First-principles data

Compound, System, Theory, Remark, Most stable charge state from the VBM to the CBM of 4H-SiC [e]
regular Si atom (as a self-trapping site) near the interface of SiO2 on the polar faces of 4H-SiC, "a-SiO2/4H-SiC(000-1) C-face, interface 2, 5.3 Å into the a-SiO2, site bonded to 4 O", DFT-HSE06, one site in one model; shallow levels aren't counted, 0.00